r2SCAN meta-GGA gives Hf6MoAl in I4/mmm a Hf 5d orbital occupancy per atom of 3.0, an EF-referenced center of mass of the occupied Hf 5d partial DOS of -1.58 eV, a Mo 4d orbital occupancy per atom of 5.5, an EF-referenced center of mass of the occupied Mo 4d partial DOS of -1.55 eV, an Al 3p orbital occupancy per atom of 2.4 and an EF-referenced center of mass of the occupied Al 3p partial DOS of -2.62 eV. r2SCAN+U predicts that FeO6PdSb in P-31c, No. 163 has a Sb 5p orbital occupancy per atom of 1.0, a Sb 5p-band center vs. VBM (occupied states) of -5.17 eV, an O 2p orbital occupancy per atom of 5.0 and an O 2p-band center vs. VBM (occupied states) of -3.13 eV. r2SCAN meta-GGA gives Nb3O24P6Y in R3, No. 146 an O 2p orbital occupancy per atom of 5.0 and an O 2p-band center vs. VBM (occupied states) of -2.75 eV. r2SCAN meta-GGA predicts that CuTc4Ti5 in P4/mmm, No. 123 has a Ti 3d orbital occupancy per atom of 2.9, an EF-referenced center of mass of the occupied Ti 3d partial DOS of -1.89 eV, a Tc 4d orbital occupancy per atom of 6.3, an EF-referenced center of mass of the occupied Tc 4d partial DOS of -2.05 eV, a Cu 3d orbital occupancy per atom of 9.6 and an EF-referenced center of mass of the occupied Cu 3d partial DOS of -3.61 eV.